Simulation summary

[HSE06 hybrid DFT] cotunnite-type CaH2 [Pnma]: calculated VBM–CBM gap = 4.1 eV
[RPBE] ZrHfO4 [P2/c], (001) surface, 5.3 Å film: calculated VBM–CBM gap = 3.8 eV
[r2SCAN meta-GGA] Ta2Nb4CN2 [C2]: calculated VBM–CBM gap = 0.0 eV
[B3LYP] AlInGa4As6 [C222]: calculated VBM–CBM gap = 1.2 eV
[HSE06@PBE] ordered Al0.75Ga0.25Te0.25Se0.25S0.5, free-standing 2D crystal: calculated VBM–CBM gap = 2.0 eV
[DFT (PBEsol)] Ga2TeS, sheet: calculated VBM–CBM gap = 0.9 eV
[PW91] PbSi3C3Sn [P3m1]: calculated VBM–CBM gap = 0.0 eV
[DFT (PBE)] Ru3HgC [R-3m]: calculated VBM–CBM gap = 0.0 eV
[DFT-LDA] HfSe2 [P63/mmc], sheet, 3 layers: calculated VBM–CBM gap = 0.2 eV; vs experiment: bulk HfSe2 (1T): band gap 1.1 eV (indirect)
[HSE06 hybrid DFT] Ti3Al [P6_3/mmc]: calculated VBM–CBM gap = 0.0 eV; vs experiment: band gap 0 eV (metallic, no gap)
[DFT (PBE)] BeZnO2 (11-20) [P3m1], slab thickness = 8.9 Å: calculated VBM–CBM gap = 2.4 eV
[DFT (PBE)] CoNiB2 (100) [P2_1/m], slab thickness = 7.4 Å: calculated VBM–CBM gap = 0.0 eV